DFT results

## a-InGaZnO4 obtained at a quenching rate of 270 K ps⁻¹, O atom (bonded to 1 Ga and 2 Zn; 3.03 Å from the defect) at an O vacancy (charge 0; the missing O was bonded to 1 In, 1 Ga and 2 Zn; nearest metals Zn at 1.8 Å, Ga at 1.9 Å, In at 2.0 Å, Zn at 2.5 Å and Zn at 3.7 Å)
DFT (r2SCAN) results
remark: such values missed their lab check; a learned potential made the glass
¹⁷O quadrupolar coupling constant C_Q: -5.43 MHz
asymmetry parameter η of the electric field gradient tensor: 0.88